Calculated properties

La2LuAlO6 [C2/m] was studied in PBEsol (remark: doubtful: the cell and its end members may not have kept one structure), where its E_mix (ref. LaAlO3 and LaLuO3, both Imma) equals 39.26 meV atom⁻¹.